Calculated properties

- amorphous SiO2 with 4.1×10¹⁴ OH/cm², reaction [C7H5O2]* + HfCl4 → Cl* + [C7H5O2]HfCl3 at a full inhibitor layer of benzoic acid (bound by PhCOOH + OH* → C7H5O2* + H2O; 3.4 per nm²), 1.45 nm² cell: HSE06-D3(BJ)//r²SCAN+rVV10 (remark: not checked against measurements; one patch of a glass that a learned potential made; the slab has a lower form) reaction energy from the separated reactants to the adsorbed products -0.51 eV, reaction energy including product desorption, relative to the separated reactants 0.37 eV